{"compound": "strontium palladium oxide (Sr3Pd2O5)", "space_group": "Immm", "system": "point defect H_{i}", "method": "the study of a defect (r2SCAN, against HSE06's band edges)", "defect's formation energy in mid-gap, under the growth that favours it [eV]": 0.22}
{"compound": "Hf2CN", "space_group": "P63/mmc", "system": "(10-10) surface", "method": "r2SCAN meta-GGA", "work function [eV]": 3.19}
{"compound": "Si16O31", "space_group": "C2", "method": "r2SCAN+rVV10", "volume [Å³/atom]": 14.6}
{"compound": "intermetallic HfCo2(10-12) surface", "space_group": "P63/mmc", "method": "r2SCAN meta-GGA", "work function [eV]": 3.78}
{"compound": "Zr6Ni16Si7 G-phase", "method": "r2SCAN meta-GGA", "net moment [μB/atom]": 0.00}
{"compound": "ruthenium silicide (RuSi2)", "space_group": "Cmce", "method": "HSE06 hybrid DFT", "calculated band gap [eV]": 1.14}
{"compound": "AlB4C6N2", "space_group": "Amm2", "method": "r2SCAN meta-GGA", "bulk modulus [GPa]": 107}
{"compound": "rubidium zinc selenide (Rb2ZnSe2)", "space_group": "Ibam", "method": "the study of doping limits (r2SCAN+rVV10, against HSE06's band edges)", "p-type doping limit above the valence-band top [eV]": -0.08, "n-type doping limit below the conduction-band bottom [eV]": 0.38}
{"compound": "defect pyrochlore TlNbO3", "method": "HSE06 hybrid DFT", "calculated band gap [eV]": 1.04}
{"compound": "ZrGaAl2", "space_group": "P4/mmm", "method": "r2SCAN meta-GGA", "density [g/cm³]": 5.26, "energy above competing phases [meV/atom]": 52, "cohesive energy [eV/atom]": 4.42, "states at Fermi level [per eV per atom]": 0.42}
{"compound": "CsSc11Te8Se8", "space_group": "R-3m", "method": "r2SCAN+rVV10", "shear modulus [GPa]": 15, "Young's modulus [GPa]": 37}
{"compound": "cesium gallium telluride (CsGaTe2)", "space_group": "C2/c", "method": "r2SCAN+rVV10", "volume [Å³/atom]": 39.6}
{"compound": "KYMgCdSeS3", "space_group": "R3m", "system": "P on S's site", "method": "r2SCAN+rVV10, against HSE06's band edges", "dopant acceptor level above the valence-band top [eV]": 0.80, "defect's deepest level, from the nearer band edge [eV]": 0.80}
{"compound": "intermetallic RbIn31(110) surface", "space_group": "I4/mmm", "method": "r2SCAN meta-GGA", "remark": "perhaps lowered by a distortion", "surface energy [J/m2]": 0.30}
{"compound": "zirconium tantalum nitride (Zr4TaN5)", "space_group": "I4/mmm", "method": "r2SCAN meta-GGA", "energy of formation [eV/atom]": -1.74}
{"compound": "perovskite CaRhO3", "space_group": "Pnma", "method": "r2SCAN meta-GGA", "largest atomic moment [μB]": 0.48, "lead of parallel spins over the best other order [meV per magnetic atom]": 2}
{"compound": "intermetallic RuPt", "space_group": "R-3m", "method": "r2SCAN meta-GGA", "shear modulus [GPa]": 105, "Young's modulus [GPa]": 281}
{"compound": "Hg3Cd4O6(OH)Cl", "space_group": "P2/m", "method": "r2SCAN+rVV10", "shear modulus [GPa]": 17, "Young's modulus [GPa]": 45}
{"compound": "strontium lanthanum selenide (Sr2La2Se5)", "space_group": "P-3m1", "method": "r2SCAN+rVV10", "volume [Å³/atom]": 31.8}
{"compound": "cerium magnesium vanadium oxide (CeMgV2O8)", "space_group": "C2/m", "method": "HSE06 hybrid DFT", "calculated band gap [eV]": 3.68}
{"compound": "H3P5O9", "space_group": "P-1", "system": "no spin", "method": "r2SCAN meta-GGA", "density [g/cm³]": 1.81, "cohesive energy [eV/atom]": 4.54}
{"compound": "hafnium titanium oxide (HfTi2O6)", "space_group": "Fddd", "method": "r2SCAN+rVV10", "mean surface energy of the equilibrium shape [J/m²]": 0.95, "share of the equilibrium shape on its main form of face [%]": 83, "flatness of the equilibrium shape": 1.01, "elongation of the equilibrium shape": 1.16, "sphericity of the equilibrium shape": 0.88, "formation energy of a 5 nm particle [eV per atom]": -3.392}
{"compound": "Ba2NbO4", "space_group": "I4/mmm", "method": "r2SCAN+rVV10", "largest atomic moment [μB]": 0.29, "magnetisation [T]": 0.00, "size of the spin polarisation at Fermi level [%]": 0.00, "lead of parallel spins over the best other order [meV per magnetic atom]": -11}
{"compound": "calcium vanadium oxide (Ca2VO4)", "space_group": "Pbam", "system": "(201) face", "method": "r2SCAN meta-GGA", "ionization energy [eV]": 2.22}